Crystal  Space group  System  Functional  Remark  Result
monoclinic HfO2  P21/c  Mn on Hf's site, charge 0, spin 3/2, about C1 symmetry, nucleus: O with 1 Mn at 1.84 Å and 2 Hf at 2.09 to 2.15 Å, 1.84 Å from the atom with the most spin  r2SCAN on HSE06 geometries  in a test radical the isotropic part was over 25% off the all-electron value  isotropic ¹⁷O hyperfine coupling a -1.44 MHz; axial ¹⁷O hyperfine coupling b (A∥ = a + 2b) 4.30 MHz
α-Al2O3  R-3c  interstitial Cu, charge +2, spin 1/2, about Ci symmetry, nucleus: O with 4 Al at 1.91 to 2.07 Å and 1 Cu at 1.93 Å, 1.93 Å from the atom with the most spin, mean of 4 alike  PBEsol on HSE06 geometries  -  isotropic ¹⁷O hyperfine coupling a -27.3 MHz; axial ¹⁷O hyperfine coupling b (A∥ = a + 2b) -17.3 MHz; quadrupole coupling eQVzz/h of ¹⁷O 2.45 MHz; net spin on the atom (in its Voronoi cell) 0.098 electrons
indium gallium zinc oxide  No. 10  Zn-Zn pair (Zn_Ga–Zn_Ga), Ga and Zn ordered in rows, charge +1, spin 3/2, about Cs symmetry, nucleus: O with 1 Ga at 1.92 Å and 2 Zn at 2.04 to 2.07 Å, 3.48 Å from the atom with the most spin, mean of 2 alike  DD-PBE0 on HSE06 geometries  -  isotropic ¹⁷O hyperfine coupling a -16.8 MHz; axial ¹⁷O hyperfine coupling b (A∥ = a + 2b) -38.3 MHz; quadrupole coupling eQVzz/h of ¹⁷O -11.5 MHz; net spin on the atom (in its Voronoi cell) 0.743 electrons
HfZrO4  Pc  interstitial O, polar orthorhombic phase, Hf and Zr in alternate (001) planes, charge -1, spin 1/2, about C1 symmetry, nucleus: O with 2 Hf at 2.06 to 2.15 Å and 1 Zr at 2.09 Å, 2.51 Å from the atom with the most spin  PBEsol on HSE06 geometries  this charge is never the stable one  isotropic ¹⁷O hyperfine coupling a -3.88 MHz; axial ¹⁷O hyperfine coupling b (A∥ = a + 2b) -6.01 MHz; quadrupole coupling eQVzz/h of ¹⁷O 1.45 MHz; net spin on the atom (in its Voronoi cell) 0.036 electrons